We ran PBEsol on the (100) surface of α-PbO2-type GeO2 (space group Pbcn) (8.6 Å film) and found that its specific surface energy is 1.67 J m-2.

When the (10-10) surface of TaW2 (space group P-3m1) (11.8 Å film) is calculated with revPBE (remark: doubtful: it includes the strain energy of another functional's geometry), the specific surface energy is 3.30 J m-2.

We ran PW91 on VCoNiSi₃ (112̄0) (space group R3m) (3.8 Å thick) (remark: doubtful: it includes the strain energy of another functional's geometry) and found that its specific surface energy is 2.05 J m-2.

When the (10-10) surface of MgZn5O6 (space group P31m) (14.6 Å film) is calculated with PBEsol, the specific surface energy is 1.06 J m-2.

When In₂GaSb₂As (010) (space group Cm) (4.5 Å thick) is calculated with r²SCAN+D4 (remark: doubtful: it includes the strain energy of another functional's geometry), the specific surface energy is 0.48 J m-2.

When Cs₂PdF₆ (110) (space group Fm3̄m) (6.3 Å thick) is calculated with r2SCAN (remark: doubtful: it includes the strain energy of another functional's geometry), the specific surface energy is 0.16 J m-2.

When TiN (001) (6.4 Å thick) is calculated with LDA (VWN) (remark: doubtful: it includes the strain energy of another functional's geometry), the specific surface energy is 1.78 J m-2.

We ran LDA on the (001) surface of ZrTiO4 (space group P2/c) (7.7 Å film) and found that its specific surface energy is 1.29 J m-2.

When FeAs₄ (001) (space group C2/c) (8.9 Å thick) is calculated with PBEsol (remark: doubtful), the specific surface energy is 0.79 J m-2.

We ran MEAM (force field) on the (311) surface of V (space group Im-3m) (4.1 Å film) and found that its specific surface energy is 2.51 J m-2. When V (bcc, Im-3m) is measured, the mean surface energy is 2.5 J/m².

When SnSiO₄ (010) (space group Cmmm) (16.1 Å thick) is calculated with PW91 (remark: doubtful: it includes the strain energy of another functional's geometry), the specific surface energy is 1.17 J m-2.

We ran r2SCAN on SrCaTi₂O₆ (100) (space group I4̄2m) (5.5 Å thick) and found that its specific surface energy is 1.00 J m-2.

When the (110) surface of Co2Ag (space group I4/mmm) (9.4 Å film) is calculated with PET-OMat-S (machine-learned potential), the specific surface energy is 1.51 J m-2.

We ran SevenNet-0 (machine-learned potential) on the (001) surface of HfWO4 (space group P21) (10.3 Å film) and found that its specific surface energy is 1.63 J m-2.

When D023 ZrAl₃ (100) (4.0 Å thick) is calculated with PBE (remark: doubtful: it includes the strain energy of another functional's geometry), the specific surface energy is 1.69 J m-2.

We ran PBEsol on the (11-20) surface of Tl (space group P63/mmc) (8.6 Å film) and found that its specific surface energy is 0.40 J m-2. When Tl (phase not stated) is measured, the mean surface energy is 0.56 J/m² (553 K).

When NaHg (001) (space group Cmcm) (8.0 Å thick) is calculated with SevenNet-0 (machine-learned potential) (remark: doubtful), the specific surface energy is 0.20 J m-2.

When the (100) surface of Mg2SnSiN4 (space group I-4) (9.4 Å film) is calculated with PBEsol, the specific surface energy is 2.90 J m-2.

When FeCu (110) (space group P4/mmm) (8.7 Å thick) is calculated with MACE-MPA-0 (machine-learned potential), the specific surface energy is 1.73 J m-2.

When the (100) surface of YScInN3 (space group C2/m) (14.7 Å film) is calculated with PBEsol, the specific surface energy is 2.34 J m-2.

We ran PBE+D3 on CdInAlO₄ (112̄0) (space group R3m) (5.0 Å thick) (remark: doubtful: it includes the strain energy of another functional's geometry) and found that its specific surface energy is 1.27 J m-2.

When the (001) surface of rock-salt ScN (space group Fm-3m) (20.1 Å film) is calculated with PBEsol, the specific surface energy is 1.35 J m-2.

We ran PBE on D023 TiAl₃ (100) (9.7 Å thick) and found that its specific surface energy is 1.68 J m-2.

We ran PET-OMat-S (machine-learned potential) on W₃Mo₂ (010) (space group Fmmm) (8.9 Å thick) and found that its specific surface energy is 3.02 J m-2.